{"compound": "orthorhombic HInO2", "space_group": "#31", "system": "(100) slab, film thickness 10.0 Å", "method": "LAK", "CBM depth below vacuum [eV]": 4.5}
{"compound": "tetragonal LuNaSSe", "space_group": "#109", "system": "(110) slab, film thickness 11.9 Å", "method": "PBE", "CBM depth below vacuum [eV]": 2.8}
{"compound": "tetragonal Ag2HgSiTe4", "space_group": "#121", "system": "(100) slab, film thickness 9.4 Å", "method": "PBEsol", "CBM depth below vacuum [eV]": 4.8}
{"compound": "trigonal MoSeTe", "space_group": "#164", "system": "two-dimensional structure, 3-layer slab", "method": "rev-vdW-DF2", "remark": "doubtful", "CBM depth below vacuum [eV]": 3.9}